HSE06 hybrid DFT predicts that a (112̄0)-oriented surface of La₆Co₂Pd (space group P3̄1m, no. 162) (d_slab = 13.9 Å) has a computed band gap of 0.00 eV.

GGA-PBEsol predicts that Cd₂Zn₃S₂Se₃ (space group Imm2, no. 44) has a hole mass (harmonic mean over directions) of 0.255 m_e, a shear modulus (Hill average) of 22.98 GPa, a Young's modulus (Hill average) of 61.55 GPa, a Poisson's ratio (Hill average) of 0.339 and a longitudinal speed of sound in a polycrystal of 4.272 km/s.

SevenNet-0 (machine-learned potential) predicts that the (010) surface of WVO4 (space group Pmn21) (9.4 Å film) has a surface energy of 1.15 J/m².

GGA-PBEsol predicts that Ni substituting for V in Sr3V2O8 (space group R-3m) (1 in 4) has a net spin moment of the cell of 1 μB and a largest spin moment on one atom of 0.552 μB.

GGA-PBEsol predicts that La6GeSe5 (space group C2/m) has a volume of 27.7 Å³ per atom.

HSE12s gives a (101̄0)-oriented surface of YSc₂Al₆ (space group P6/mmm, no. 191) (d_slab = 13.4 Å) (remark: doubtful: it includes the strain energy of another functional's geometry) a surface energy of 1.32 J/m².

r2SCAN meta-GGA gives a neutral Al-on-As antisite (next to 4 Al) in GaAl5P4As2 (space group P3m1) (36-atom cell, from the pure elements) a formation energy of 4.24 eV.

HSE06 hybrid DFT predicts that an ultrathin sheet of Ge₂Sb₄STe₇ (space group Pm, no. 6) (1L nanosheet) (remark: doubtful) has an electron affinity of 4.96 eV.

PBEsol+DMFT predicts that the (110) surface of YScIrNi (space group F-43m) (4.6 Å film) has a computed band gap of 0.00 eV.

GGA-PBEsol gives Pd₂NiSi₄ (space group C2/m, no. 12) a density of states within about 0.4 eV of the Fermi level of 0.358 states/eV per atom.

CAM-B3LYP gives Nb incorporated on the Ga sublattice (Nb_Ga) (site 2 of 2) in beta-gallium sesquiselenide (space group Cc, no. 9) (1 in every 12 substituted) a computed widest gap near the Fermi level of 4.144 eV, a computed gap between filled and empty levels of 4.144 eV, a net spin moment of the cell of 2 μB and a largest spin moment on one atom of 1.339 μB. Experiment gives undoped Ga2Se3 (β, Cc) a band gap of 1.96 eV (300 K, indirect, electroabsorption).

GGA-PBEsol gives a (110) slab of BeGeN₂ (around 7 Å in thickness, indices relative to the ordered structure's axes, outermost Be exchanged for Mg) an electron affinity of 3.12 eV.